InAl₂N₃ (No. 156), +1.5% axial strain in the [0001] direction; PBEsol on HSE06 bands with spin–orbit coupling; direction-averaged μe at 300 K 877.2 cm²/(V s); electron mobility parallel to the applied stress at 300 K 1066 cm²/(V s); mean transverse electron mobility (⊥ to the loading axis, 300 K) 782.8 cm²/(V s); directionally averaged hole mobility at 300 K 25.78 cm²/(V s); μp (∥ stress, 300 K) 0.440 cm²/(V s); average hole mobility perpendicular to the stress at 300 K 38.45 cm²/(V s)